Computed values

We ran rev-vdW-DF2 on solid Al2(tBu)4(CH5N2)2 (CH5N2 has SMILES C[N-]N) (type: molecular crystal, space group: P21/c, Z (primitive): 2, model: ordered (actual crystal disordered)) and found that its average length of the Al–N bonds is 1.951 angstrom, its average length of the Al–C bonds is 2.022 angstrom, its nearest C–H distance between neighboring molecules is 2.83 angstrom, its minimum intermolecular H–H distance is 2.30 angstrom and its minimum intermolecular C–C distance is 3.48 angstrom.
We ran rev-vdW-DF2 on solid Al2(C6H12NO)2(Me)4 (C6H12NO has SMILES CC([O-])=NC(C)(C)C) (molecular crystal, space group C2) and found that its average length of the Al–N bonds is 2.119 angstrom, its average length of the Al–O bonds is 1.986 angstrom, its average length of the Al–C bonds is 1.982 angstrom, its minimum intermolecular C–C distance is 3.32 angstrom, its minimum intermolecular H–H distance is 2.19 angstrom and its nearest C–H distance between neighboring molecules is 2.78 angstrom.
When solid Al(iPr-guan)2(NMe2) (molecular crystal, space group C2/c, 2 formula units per primitive cell) is calculated with rev-vdW-DF2, the average length of the Al–N bonds is 1.967 angstrom, the nearest C–H distance between neighboring molecules is 2.85 angstrom, the minimum intermolecular H–H distance is 2.29 angstrom and the minimum intermolecular C–C distance is 3.61 angstrom.
We ran rev-vdW-DF2 on solid Al(C11H22N3Si2)(Me)2 (C11H22N3Si2 has SMILES C[Si](C)(C)[N-]c1cccc(N[Si](C)(C)C)n1) (molecular crystal, space group P21/c, 4 formula units per primitive cell) and found that its average length of the Al–N bonds is 1.955 angstrom, its average length of the Al–C bonds is 1.979 angstrom, its nearest C–H distance between neighboring molecules is 2.63 angstrom, its minimum intermolecular H–H distance is 2.16 angstrom, its minimum intermolecular C–C distance is 3.32 angstrom and its nearest Al–C distance between neighboring molecules is 3.95 angstrom.